1. the gas-phase dissociation AlCl2(SH)⁺ → AlCl(SH)⁺ + Cl: ωB97M-V//ωB97X-D3(BJ) (remark: not checked against measurements) 0 K dissociation energy 2.33 eV